Calculated properties

OH-terminated m-HfO2(-111) (terminal OH: 2.3 nm⁻², bridging OH: 2.3 nm⁻²), Cl atom (in Cl3HMoO; bonded to Mo, and to Hf of the surface; one of 2 alike) of the adsorbed product of the step O-MoCl4* + H2O → O-MoCl3(OH)* + HCl (earlier: MoCl5 binds at O-H and loses Cl as HCl), surface coverage 0.76 nm⁻² by r2SCAN ΔSCF on r2SCAN+rVV10 geometries (remark: its lab check passed, but had no case like this; the product may have lower forms) -> EB(Cl 2p3/2) (adsorbate-free surface E_vac = 0, calibrated to one experimental line) 204.05 eV